Calculated properties

With binary-encounter-Bethe (BEB) theory on G0W0 levels//ωB97X-D3(BJ), we obtain for gaseous SnF4(OMe2) (name: (dimethyl ether)tetrafluorotin) (remark: not checked against measurements) an electron energy at the ionization cross section maximum of 98 eV.